DFT results

VPt3 (Pm-3m), Na substituting for Pt, 1 in 24 / DFT (PBEsol) / substitution energy: 1.93 eV
K2Li3I5 (C2/m), Zn substitutional on Li (ZnLi) (4-fold site), 1 in 9 / PBEsol+D3(BJ) (remark: doubtful: it includes the strain energy of another functional's geometry) / substitution energy: 3.33 eV
Cd2Sn2PSb3 (C2), Pb substituting for Sn, 1 in 8 / DFT-LDA (remark: doubtful: it includes the strain energy of another functional's geometry) / substitution energy: 0.40 eV
K2NiF4-type Ba2ZrO4, Sc substitutional on Ba (ScBa), 1 in 10 / SOGGA (remark: doubtful: it includes the strain energy of another functional's geometry) / substitution energy: 1.41 eV
Mg2CdZnSe4 (I-42m), As substitutional on Se (AsSe), 1 in 16 / HSE06 hybrid DFT (remark: doubtful: it includes the strain energy of another functional's geometry) / substitution energy: 2.89 eV
Sr3NBi (P63/mmc), P substitutional on N (PN), 1 in 6 / r2SCAN meta-GGA / substitution energy: 0.60 eV
Li2YScSe4 (P2/m), Hf substitutional on Sc (HfSc), 1 in 4 / r2SCAN meta-GGA / substitution energy: 1.66 eV
Ta2Ni3Zn (P63/mmc), V substituting for Ta, 1 in 12 / r2SCAN meta-GGA / substitution energy: -0.26 eV
stannite Cu2CdGeTe4, Ag substitutional on Cu (AgCu), 1 in 8 / MACE-MPA-0 (machine-learned potential) / substitution energy: 0.07 eV
La6Sb2AsTe3 (P-1), K substitutional on La (KLa) (next to 2 As, 1 Sb and 3 Te), 1 in 18 / HSE06 hybrid DFT / substitution energy: 1.59 eV
YRhZn4 (F-43m), La substitutional on Y (LaY), 1 in 4 / r2SCAN meta-GGA / substitution energy: 0.88 eV
Mg3Rh3Ge (R-3m), In substitutional on Mg (InMg), 1 in 12 / r2SCAN meta-GGA / substitution energy: 0.24 eV